We ran HSE on BeVS3 (Cmc21) and found that its computed least direct gap is 1.59 eV.
When ordered CdSn₀.₅Ge₀.₅P₂ (#82) is calculated with HSE, the least vertical distance from the electrons' band to the next, near its edge, in HSE06, up to 5 eV is 0.66 eV.
When the (001) surface plane of BaPd₂S₄ (#11) is calculated with r2SCAN+rVV10, the surface energy is 0.8 J/m².
We ran r2SCAN+rVV10 on the (101) surface plane of Ca₂CdSb₂ (#62) and found that its surface energy is 0.6 J/m².
When ZnGaAsS (#160) is calculated with Boltzmann equation in r2SCAN, the share of the lattice thermal conductivity that is tunnelling between modes at 300 K by the Boltzmann equation in r2SCAN is 0.54 %, the ratio of the best direction's lattice thermal conductivity to the worst's at 300 K by the Boltzmann equation in r2SCAN is 1.02, the lattice thermal conductivity in its worst direction at 300 K by the Boltzmann equation in r2SCAN is 20.00 W/(m K), the mean width of the phonons, as a share of their frequency, at 300 K by the Boltzmann equation in r2SCAN is 1.42 % and the mean lattice thermal conductivity at 300 K by the Boltzmann equation in r2SCAN is 20.29 W/(m K).
We ran DD-r2SCANH with spin-orbit coupling on GaSiTe (#166) and found that its excess of the least direct gap over the band gap by DD-r2SCANH is 0.44 eV.
We ran HSE on PdSO₄ (#84) and found that its lattice thermal conductivity in its best direction at 300 K by the Boltzmann equation in HSE06 is 13.86 W/(m K).
We ran HSE on Al₄TiO₈ (#12) and found that its computed band gap is 4.3 eV.
When Cu₂SiTe₃ (#9) is calculated with HSE, the complexity factor of the electrons in HSE06 is 1.1, the electron mass in HSE06, in the lightest direction is 0.24 mₑ, the electron mass in HSE06, in the heaviest direction is 0.66 mₑ, the least vertical distance from the electrons' band to the next, near its edge, in HSE06 is 0.14 eV, the assured complexity factor of the electrons in HSE06 is 1.1 and the assured density-of-states mass of the electrons in HSE06 is 0.40 mₑ.
When Sr₂GeSe₂S₂ (#40) is calculated with r²SCAN, the lattice thermal conductivity along a at 300 K by the Boltzmann equation in r2SCAN is 0.92 W/(m K), the lattice thermal conductivity along b at 300 K by the Boltzmann equation in r2SCAN is 0.90 W/(m K), the lattice thermal conductivity along c at 300 K by the Boltzmann equation in r2SCAN is 0.93 W/(m K), the free path beyond which half of the heat is carried at 300 K by the Boltzmann equation in r2SCAN is 18.5 nm, the mean lattice thermal conductivity with one isotope of each element at 300 K by the Boltzmann equation in r2SCAN is 0.93 W/(m K) and the share of the heat-carrying phonons' scattering that is by four-phonon collisions at 300 K by the Boltzmann equation in r2SCAN is 9.7 %.
We ran Boltzmann equation in r2SCAN+U on CrSbO₄ (#65) and found that its share of the lattice thermal conductivity that is tunnelling between modes at 300 K by the Boltzmann equation in r2SCAN+U is 0.00 % and its mean width of the phonons, as a share of their frequency, at 300 K by the Boltzmann equation in r2SCAN+U is 0.60 %.
We ran r²SCAN on Sc₃Co₃Al (#63) and found that its formation energy is -0.3 eV per atom.
We ran r2SCAN+U on Ca₃YMn₃O₃(BO₃)₄ (#6) and found that its largest atomic moment is 3.31 μB, its magnetisation is 0.49 T and its lead of parallel spins over the best other order is 1 meV per magnetic atom.
We ran r2SCAN+rVV10 on ordered Hg₀.₂₅Zn₀.₇₅Se (#215) and found that its formation energy is -0.7 eV per atom.
When Sc₄Zr₃O₁₂ (#2) is calculated with Boltzmann equation in the hybrid HSE06, the share of the lattice thermal conductivity that is tunnelling between modes at 300 K by the Boltzmann equation in HSE06 is 28.76 %, the ratio of the lattice thermal conductivity in HSE06 at 300 K in the best direction to that in the worst is 1.29, the lattice thermal conductivity in HSE06 at 300 K in the worst direction is 3.09 W/(m K), the mean width of the phonons, as a share of their frequency, in HSE06 at 300 K is 3.5 % and the mean lattice thermal conductivity at 300 K by the Boltzmann equation in HSE06 is 3.45 W/(m K).
When YZnAsO (P4/nmm) is calculated with r²SCAN, the formation energy is -2.0 eV per atom.
We ran r²SCAN on LaMg₂Bi₂ (#164) and found that its width of the hyperbolic range of photon energy is 0.46 eV, its chroma C* is 2, its lightness L* is 71, its redness a* is 0.00, its yellowness b* is 2 and its least plasma energy over polarisations is 1.13 eV.
When ordered CaTe₀.₂₅Se₀.₇₅ (#160) is calculated with G0W0 with spin-orbit coupling, the computed band gap is 3.8 eV.
When Tb₃As₂S (#71) is calculated with r2SCAN+rVV10, with independent particles, the film's extinction coefficient k at 193 nm is 1.96 and the film's refractive index n at 193 nm is 2.12.
We ran DD-RSH-CAM with spin-orbit coupling on MgCd₂Te₃ (#9) and found that its computed band gap is 2.4 eV.
When TiNi3Al2 (P-3m1) is calculated with r²SCAN, the shear modulus is 82 GPa and the Young's modulus is 213 GPa.
We ran r²SCAN on Sc₄SbTe₃ (#139) and found that its density is 5.56 g/cm³, its energy above competing phases is 52 meV/atom, its cohesive energy is 4.44 eV/atom and its states at Fermi level is 0.58 per eV per atom.
We ran AMSET without the carriers' screening of phonons (r2SCAN's bands fitted to HSE06's, with spin-orbit coupling) on ordered Mg₀.₂₅Zn₀.₇₅Se (#121) and found that its share of polar phonons in the pure crystal's scattering of holes at 600 K is 95 %, its ratio of the best axis's peak power factor with holes at 600 K by AMSET to the worst axis's at that doping is 1.0, its peak power factor with holes at 600 K by AMSET along the best axis is 10.1 μW/(cm K²), its conductivity with 10¹⁹ holes per cm³ at 600 K by AMSET is 16 S/cm and its mobility with 10¹⁹ holes per cm³ at 600 K by AMSET is 10 cm²/(V s).
We ran Boltzmann equation in r2SCAN+U on ScV2O6 (P21) (temperature: 300, grain: 20) and found that its mean width of the phonons, as a share of their frequency, at 300 K by the Boltzmann equation in r2SCAN+U is 3.09 % and its share of the lattice thermal conductivity that is tunnelling between modes at 300 K by the Boltzmann equation in r2SCAN+U is 20.45 %.